Si₂N₂O, knocked-on nitrogen atom, sinoite, lattice axes ordered c < b < a, site with 3 bonds to Si, 200-atom cell, 0 K, primary knock-on directed roughly 3° off [010], 26° from the nearest bond direction, line passing 0.6 Å from the N atom 2.8 Å ahead, single MD trajectory, recoil energy 27.1 eV / r²SCAN molecular dynamics / kinetic energy of the primary knock-on atom at 292.87 fs: 0.14 eV